CuAlTi2O6 (R3, no. 146) was studied in MACE-MPA-0 (machine-learned potential), where its heat of formation equals -2.69 eV per atom.

NaCl-type GaTe was studied in PET-MAD-S 1.6 (machine-learned potential) (remark: doubtful: it includes the strain energy of another functional's geometry), where its heat of formation equals -0.24 eV per atom. In experiments on GaTe (C2/m), the formation enthalpy is -78.8 kJ/mol (298 K, calorimetry).

CuH4CoO4 (P-1) was studied in rVV10, where its heat of formation equals -0.87 eV per atom.

NbSn3S8 (Pm, no. 6) was studied in r2SCAN (remark: doubtful: it includes the strain energy of another functional's geometry), where its heat of formation equals -0.63 eV per atom.